- α-cristobalite SiO₂ (101) slab, NH₂ coverage 4.9 nm⁻², etch step (*O)SiF3 + HF(g) + NH3(g) → *OH + NH3(g) + SiF4(g) (HF breaking the last Si-O back bond, with NH3 as the proton's relay; once the site has reacted with 2 HF), 1.63 nm² slab model: HSE06-D3(BJ)//r²SCAN+rVV10 with a ωB97M-V cluster correction (remark: not checked against measurements; the surface is metastable, as it has a lower form) co-adsorption energy of both molecules before reaction (negative if bound) -1.13 eV, reaction energy (from the separated reactants to the separated products) 0.31 eV, reaction energy (from the separated reactants to the adsorbed products, before desorption) -0.82 eV